Simulation summary

| formula | case | method | Zn-O distance (bond to the leaving group) [Å] |
|---|---|---|---|
| second intermediate in the aqueous cleavage of the Zn-O bond of Zn(OH)(H2O)2-OZn(OH)(H2O)2 (a cluster model of an oxide of In, Ga, Zn or Sn, such as IGZO or ITO) by HF2⁻ | 3 further explicit waters, etchant at 1 mol/L, a path on which the metal first binds the new group; at this point: with the bond whole and a new group other than water on the metal | B3LYP-D4/C-PCM | 1.974 |